* SrZrTe3 (P63/mmc): PET-OMat-S (machine-learned potential) formation enthalpy -1.0 eV/atom
* 211 MAX phase Ta2AlC: WC (remark: doubtful: it includes the strain energy of another functional's geometry) formation enthalpy -0.6 eV/atom
* CaZnO2 (C2/m): r²SCAN (remark: doubtful: it includes the strain energy of another functional's geometry) formation enthalpy -2.4 eV/atom
* ScAlNb2O8 (C222): MS2 (remark: doubtful: it includes the strain energy of another functional's geometry) formation enthalpy -3.1 eV/atom
* MoAs (P63/mmc): LDA (remark: doubtful: it includes the strain energy of another functional's geometry) formation enthalpy -0.2 eV/atom
* ordered In0.5Ga0.5Te (P63mc): LDA formation enthalpy -0.3 eV/atom
* V2AgO4 (I41/amd), spins ferromagnetic: GGA-PBE formation enthalpy -1.8 eV/atom
* ordered CdSe0.5Te0.5 (Pmc21): MACE-MPA-0+D3(BJ) (machine-learned potential) formation enthalpy -0.5 eV/atom
* Al5B2P7 (Imm2): GGA-PBEsol formation enthalpy -0.4 eV/atom
* AuInSe2 (P3m1): GGA-PBEsol formation enthalpy -0.2 eV/atom
* Ca2FeMoBi4 (P-4m2): GGA-PBEsol (remark: doubtful: it includes the strain energy of another functional's geometry) formation enthalpy -0.1 eV/atom
* Sn9Ge3O16 (C222): SCAN (remark: doubtful: it includes the strain energy of another functional's geometry) formation enthalpy -1.6 eV/atom
* TiNb3Ir8 (P-4m2): optB88-vdW (remark: doubtful: it includes the strain energy of another functional's geometry) formation enthalpy -0.3 eV/atom
* WMo5N6 (C2/m): PET-OMAD-S (machine-learned potential) formation enthalpy -0.6 eV/atom
* NbSiC2 (P63mc): SevenNet-0 (machine-learned potential) formation enthalpy -0.1 eV/atom
* beta-quartz SiO2: revPBE formation enthalpy -2.7 eV/atom [expt.: SiO2 (phase not stated): formation enthalpy -217.7 kcal/mol, or -3.147 eV/atom (298 K, crystalline)]